1. orthorhombic germanium selenide, Mg in an interstitial position: DD-RSH-CAM (remark: the guest may have taken a host atom's site; this charge state isn't settled) distance from the Mg atom to its nearest neighbour, Se (charge 0) 2.47 Å